Simulation summary

TaNbC2 (P4/mmm), (110) surface, 4.5 Å film by PBEsol -> surface energy 1.93 J/m²
Sn3STe2 (#164), (10-10) surface, film thickness 3.7 Å by LDA (remark: doubtful: it includes the strain energy of another functional's geometry) -> surface energy 0.61 J/m²
Hf2Au (I4/mmm), (110) surface, 9.1 Å film by WC (remark: doubtful: it includes the strain energy of another functional's geometry) -> surface energy 2.10 J/m²
TiVO4 (Cmmm), (100) surface, 6.4 Å film by PET-OMat-S (machine-learned potential) -> surface energy 0.24 J/m²
Ga2Al3P2As3 (#44), (100) surface, film thickness 7.9 Å by PET-OMat-S+D3(BJ) (machine-learned potential) -> surface energy 0.97 J/m²
HfTiO4 (hafnium titanate) (#12), (100) surface, film thickness 12.1 Å by MACE-MPA-0 (machine-learned potential) -> surface energy 0.73 J/m²
ScTaC2 (#166), (11-20) surface, film thickness 9.5 Å by PBE (remark: doubtful: it includes the strain energy of another functional's geometry) -> surface energy 3.14 J/m²
PtPdSi2 (Pmc21), (010) surface, 12.0 Å film by RPBE (remark: doubtful: it includes the strain energy of another functional's geometry) -> surface energy 1.75 J/m²
Pb3Cd2SeTe4 (#166), (11-20) surface, film thickness 4.4 Å by MACE-MPA-0 (machine-learned potential) -> surface energy 0.08 J/m²
rock-salt ZnO (Fm-3m), (110) surface, 15.1 Å film by PBEsol -> surface energy 1.62 J/m²
hcp La (P63/mmc), (10-10) surface, 9.5 Å film by revPBE+D3(BJ) (remark: doubtful: it includes the strain energy of another functional's geometry) -> surface energy 1.15 J/m²
ScBS3 (#119), (100) surface, film thickness 3.4 Å by PBEsol -> surface energy 0.51 J/m²
Li4Cl3Br (#166), (11-20) surface, film thickness 9.3 Å by PET-OMat-S (machine-learned potential) -> surface energy 0.28 J/m²
TaMo (#65), (100) surface, film thickness 8.0 Å by PBEsol -> surface energy 3.49 J/m²
In2GaTe3 (Immm), (100) surface, 4.3 Å film by LDA -> surface energy 0.40 J/m²
WGeSi (#107), (110) surface, film thickness 11.6 Å by MACE-MPA-0 (machine-learned potential) -> surface energy 1.50 J/m²
Cd5S2SeTe2 (#160), (11-20) surface, film thickness 6.5 Å by PBEsol -> surface energy 0.31 J/m²
Ti3CN2 (#139), (001) surface, film thickness 12.7 Å by r2SCAN -> surface energy 1.30 J/m²
Si5CGe4 (#160), (11-20) surface, film thickness 3.8 Å by PBEsol -> surface energy 0.74 J/m²
PtGe2 (Pnnm), (010) surface, 6.2 Å film by LDA (remark: doubtful: it includes the strain energy of another functional's geometry) -> surface energy 1.32 J/m²
SnS (tin monosulfide) (#62), (010) surface, film thickness 8.0 Å by MS2 (remark: doubtful: it includes the strain energy of another functional's geometry) -> surface energy 0.39 J/m²
MoOSe (P213), (001) surface, 11.1 Å film by PBEsol (remark: doubtful: the cells may differ in a second way, such as a distortion that only some of them made, so their differences needn't come from the stated change) -> surface energy 0.11 J/m²
RuVO4 (P21/c), (010) surface, 7.2 Å film by PBEsol -> surface energy 1.25 J/m²
NiCu2 (#12), (100) surface, film thickness 3.8 Å by PBE -> surface energy 1.73 J/m²
2H Cu3Al martensite, (100) surface, film thickness 8.5 Å by PBE -> surface energy 1.29 J/m²
Sb4Se3Te3 (#2), (110) surface, film thickness 14.0 Å by r2SCAN+rVV10 (remark: doubtful: it includes the strain energy of another functional's geometry) -> surface energy 0.35 J/m²
In3Ga2PAs4 (#160), (11-20) surface, film thickness 4.2 Å by vdW-DF (remark: doubtful: it includes the strain energy of another functional's geometry) -> surface energy 0.42 J/m²
wurtzite cadmium selenide, (10-10) surface, film thickness 7.4 Å by PBE+D3(BJ) (remark: doubtful: it includes the strain energy of another functional's geometry) -> surface energy 0.44 J/m²
Ti2SiGe (#12), (010) surface, film thickness 3.7 Å by r2SCAN -> surface energy 1.68 J/m²
Ta2O5 (tantala) (#65), (010) surface, film thickness 6.6 Å by PBE+rVV10L (remark: doubtful: it includes the strain energy of another functional's geometry) -> surface energy 0.81 J/m²
Ti2Si3Ge (#5), (100) surface, film thickness 8.5 Å by PBE -> surface energy 1.67 J/m²
CaAgAs (#194), (11-20) surface, film thickness 8.8 Å by PBE+D3(BJ) (remark: doubtful: it includes the strain energy of another functional's geometry) -> surface energy 1.19 J/m²